Hg₅TlBr₁₁ [C2/m, monoclinic] by r2SCAN+rVV10 → Tl 6s orbital occupancy per atom 2.0, centroid of the occupied Tl 6s PDOS (E_VBM = 0) -3.38 eV, Tl 6p orbital occupancy per atom 0.8, Hg 5d orbital occupancy per atom 9.9, centroid of the occupied Hg 5d PDOS (E_VBM = 0) -5.64 eV, Br 4p orbital occupancy per atom 5.5
Y5Ga3 [P4/ncc] by DFT (r2SCAN) → Y 4d orbital occupancy per atom 1.9, occupied Y 4d band center relative to the Fermi level -1.54 eV, Ga 4s orbital occupancy per atom 1.2, occupied Ga 4s band center relative to the Fermi level -6.23 eV, Ga 4p orbital occupancy per atom 2.6, occupied Ga 4p band center relative to the Fermi level -1.64 eV
Fe₃V₂Si [P6₃/mmc, hexagonal] by DFT (r2SCAN) → V 3d orbital occupancy per atom 3.9, occupied V 3d band center relative to the Fermi level -1.91 eV, Fe 3d orbital occupancy per atom 6.8, occupied Fe 3d band center relative to the Fermi level -2.79 eV, Si 3p orbital occupancy per atom 3.3, occupied Si 3p band center relative to the Fermi level -4.38 eV
Al₂Fe₉V [P4/mmm, tetragonal] by DFT (r2SCAN) → V 3d orbital occupancy per atom 3.9, occupied V 3d band center relative to the Fermi level -2.52 eV, Fe 3d orbital occupancy per atom 6.8, occupied Fe 3d band center relative to the Fermi level -2.74 eV, Al 3p orbital occupancy per atom 2.6, occupied Al 3p band center relative to the Fermi level -4.07 eV
Ag6Zn5Ga [Cmmm] by DFT (r2SCAN) → Ga 4p orbital occupancy per atom 3.1, occupied Ga 4p band center relative to the Fermi level -3.53 eV
Hf₃CSb [Cmcm, orthorhombic] by DFT (r2SCAN) → Sb 5p orbital occupancy per atom 3.6, occupied Sb 5p band center relative to the Fermi level -4.03 eV
ZnCoZr₂ [Amm2, orthorhombic] by DFT (r2SCAN) → Zr 4d orbital occupancy per atom 3.3, occupied Zr 4d band center relative to the Fermi level -1.78 eV, Co 3d orbital occupancy per atom 7.8, occupied Co 3d band center relative to the Fermi level -2.13 eV, Zn 3d orbital occupancy per atom 9.9, occupied Zn 3d band center relative to the Fermi level -7.39 eV
AlZn₂CuLa [Imm2, orthorhombic] by DFT (r2SCAN) → La 5d orbital occupancy per atom 2.5, occupied La 5d band center relative to the Fermi level -2.00 eV, La 4f orbital occupancy per atom 0.2, occupied La 4f band center relative to the Fermi level -1.48 eV, Cu 3d orbital occupancy per atom 9.7, occupied Cu 3d band center relative to the Fermi level -3.18 eV
ordered Cd₀.₅Zn₀.₅Te [P3m1, trigonal] by r2SCAN+rVV10 → Te 5p orbital occupancy per atom 5.1, centroid of the occupied Te 5p PDOS (E_VBM = 0) -2.32 eV
Ir₂Ni₄NbTa [Amm2, orthorhombic] by DFT (r2SCAN) → Ta 5d orbital occupancy per atom 4.0, occupied Ta 5d band center relative to the Fermi level -3.68 eV, Nb 4d orbital occupancy per atom 4.3, occupied Nb 4d band center relative to the Fermi level -3.47 eV, Ni 3d orbital occupancy per atom 8.8, occupied Ni 3d band center relative to the Fermi level -2.22 eV
manganese titanate [R3̄c, rhombohedral] by r2SCAN+U → Mn 3d orbital occupancy per atom 5.2, centroid of the occupied Mn 3d PDOS (E_VBM = 0) -2.18 eV, Ti 3d orbital occupancy per atom 1.9, centroid of the occupied Ti 3d PDOS (E_VBM = 0) -3.94 eV, O 2p orbital occupancy per atom 5.0, centroid of the occupied O 2p PDOS (E_VBM = 0) -3.07 eV
Y5Cu2Sb [I4/mcm] by DFT (r2SCAN) → Y 4d orbital occupancy per atom 2.1, occupied Y 4d band center relative to the Fermi level -1.57 eV, Cu 3d orbital occupancy per atom 9.7, occupied Cu 3d band center relative to the Fermi level -3.20 eV, Sb 5s orbital occupancy per atom 1.5, occupied Sb 5s band center relative to the Fermi level -9.84 eV
Ga₃Pt₂PdSc₃ [P6̄2m, hexagonal] by DFT (r2SCAN) → Sc 3d orbital occupancy per atom 1.8, occupied Sc 3d band center relative to the Fermi level -2.41 eV, Pd 4d orbital occupancy per atom 9.2, occupied Pd 4d band center relative to the Fermi level -3.69 eV, Pt 5d orbital occupancy per atom 8.9, occupied Pt 5d band center relative to the Fermi level -3.77 eV
In₃Au₁₂Mg [P4/mmm, tetragonal] by DFT (r2SCAN) → Au 5d orbital occupancy per atom 9.7, occupied Au 5d band center relative to the Fermi level -4.75 eV, In 5s orbital occupancy per atom 1.4, occupied In 5s band center relative to the Fermi level -6.21 eV, In 5p orbital occupancy per atom 2.4, occupied In 5p band center relative to the Fermi level -4.25 eV
SrPdPtGe2 [P4/nmm] by DFT (r2SCAN) → Pd 4d orbital occupancy per atom 9.3, occupied Pd 4d band center relative to the Fermi level -3.44 eV, Pt 5d orbital occupancy per atom 9.0, occupied Pt 5d band center relative to the Fermi level -3.88 eV, Ge 4s orbital occupancy per atom 1.5, occupied Ge 4s band center relative to the Fermi level -8.85 eV
CoMnCrSi [F4̄3m, cubic] by DFT (r2SCAN) → Cr 3d orbital occupancy per atom 5.3, occupied Cr 3d band center relative to the Fermi level -2.58 eV, Mn 3d orbital occupancy per atom 5.7, occupied Mn 3d band center relative to the Fermi level -2.88 eV, Co 3d orbital occupancy per atom 7.9, occupied Co 3d band center relative to the Fermi level -2.38 eV
VTa₃Se₆ [P6₃22, hexagonal] by DFT (r2SCAN) → Ta 5d orbital occupancy per atom 4.1, occupied Ta 5d band center relative to the Fermi level -3.18 eV, V 3d orbital occupancy per atom 3.8, occupied V 3d band center relative to the Fermi level -2.22 eV, Se 4p orbital occupancy per atom 4.4, occupied Se 4p band center relative to the Fermi level -4.25 eV
Sc2RhGe [P21/m] by DFT (r2SCAN) → Sc 3d orbital occupancy per atom 1.8, occupied Sc 3d band center relative to the Fermi level -2.03 eV, Rh 4d orbital occupancy per atom 8.4, occupied Rh 4d band center relative to the Fermi level -2.58 eV, Ge 4s orbital occupancy per atom 1.5, occupied Ge 4s band center relative to the Fermi level -8.87 eV
Zn₅Ni₂La [Immm, orthorhombic] by DFT (r2SCAN) → Zn 3d orbital occupancy per atom 10, occupied Zn 3d band center relative to the Fermi level -7.31 eV
CoFeP₂ [Pmn2₁, orthorhombic] by DFT (r2SCAN) → Fe 3d orbital occupancy per atom 7.1, occupied Fe 3d band center relative to the Fermi level -2.17 eV, Co 3d orbital occupancy per atom 8.0, occupied Co 3d band center relative to the Fermi level -2.56 eV, P 3p orbital occupancy per atom 3.5, occupied P 3p band center relative to the Fermi level -5.29 eV
Ga₃Sm₅ [I4/mcm, tetragonal] by DFT (r2SCAN) → Sm 5d orbital occupancy per atom 2.0, occupied Sm 5d band center relative to the Fermi level -1.46 eV, Ga 4s orbital occupancy per atom 1.2, occupied Ga 4s band center relative to the Fermi level -6.10 eV, Ga 4p orbital occupancy per atom 2.4, occupied Ga 4p band center relative to the Fermi level -1.52 eV
AlMg₁₁Ba [C2/m, monoclinic] by DFT (r2SCAN) → Ba 5p orbital occupancy per atom 6.0, occupied Ba 5p band center relative to the Fermi level -13.64 eV, Al 3p orbital occupancy per atom 3.7, occupied Al 3p band center relative to the Fermi level -2.35 eV
RuRh6Zn [P4/mmm] by DFT (r2SCAN) → Ru 4d orbital occupancy per atom 7.1, occupied Ru 4d band center relative to the Fermi level -3.20 eV, Rh 4d orbital occupancy per atom 8.2, occupied Rh 4d band center relative to the Fermi level -2.91 eV, Zn 3d orbital occupancy per atom 10, occupied Zn 3d band center relative to the Fermi level -6.99 eV
C14 Ni₃Ta₂Si by DFT (r2SCAN) → Ta 5d orbital occupancy per atom 4.1, occupied Ta 5d band center relative to the Fermi level -2.61 eV, Ni 3d orbital occupancy per atom 8.8, occupied Ni 3d band center relative to the Fermi level -2.59 eV, Si 3p orbital occupancy per atom 3.2, occupied Si 3p band center relative to the Fermi level -4.51 eV